Simulation summary

ωB97M-V/SMD//B3LYP-D4 with no outer waters run on water-solvated [Zr(C5H7O2)2(OH)2] complex, distorted octahedral, singlet, ligand bound by 4 carbonyl O; ligand, in any protonation state: acetylacetonate finished: intrinsic atomic orbital charge on Zr = 1.70 e, mean intrinsic atomic orbital charge per acetylacetonate ligand = -0.40 e, mean intrinsic atomic orbital charge per hydroxide ligand = -0.45 e, intrinsic atomic orbital charge on the most positive H = 0.400 e